1. MoB on GaAs(001): r2SCAN interface energy per unit area 1.88 J/m2
2. Ti5Si3/H-terminated diamond(111) Schottky junction: r2SCAN interface energy per unit area 0.85 J/m2
3. BeCu/ZnO(0001) Schottky junction: r2SCAN interface energy per unit area -2.32 J/m2
4. V2AlC on Ge(111): r2SCAN interface energy per unit area 0.44 J/m2
5. V3Sb/InP(110) Schottky junction: r2SCAN interface energy per unit area 0.53 J/m2
6. ErS/diamond(111) Schottky junction: r2SCAN interface energy per unit area 3.24 J/m2
7. PtGa2 on CdZnTe2(001): r2SCAN interface energy per unit area 0.69 J/m2
8. Zr2Pd/CdZnTe2(110) Schottky junction: r2SCAN interface energy per unit area 0.26 J/m2